Calculated properties

When As2Ga2InSb in P3m1 is calculated with PET-MAD-S 1.6+D3(BJ) (machine-learned potential), the lowest ω_opt(Γ) (< 0 if imaginary) is 38.04 1/cm. We ran EAM (force field) on AuCoFe2 in Pmmm and found that its lowest ω_opt(Γ) (< 0 if imaginary) is 83.94 1/cm. We ran DFT-PBEsol on ZrWC2 in P-6m2 and found that its lowest ω_opt(Γ) (< 0 if imaginary) is 140.0 1/cm. When Ni2RuSi6 in Immm is calculated with PET-OMat-S (machine-learned potential), the lowest ω_opt(Γ) (< 0 if imaginary) is 109.5 1/cm.